First-principles data

We ran hybrid DFT (HSE06) on O-deficient site (V_O) with 2 F added, close to the a-HfO2/a-In2O3 interface (5.4 Å deep in a-HfO2, measured from interface 1) (remark: one site in one model; not checked against measurements) and found that its binding energy of 2 F relative to free atoms (positive = bound), in charge state 0 before and after is 11.70 eV.
When Si_i migration in hexagonal TaN (tantalum nitride) (space group P-6m2) is calculated with DFT (r2SCAN), the Bader charge on Si in the most stable configuration is -0.02 e, the Si magnetic moment in the lowest-energy configuration is 0.0 μB, the relaxation volume Ω_rel of the lowest-energy state is 21.1 Å³ and the shortest Si-N distance in the lowest-energy state is 1.78 angstrom.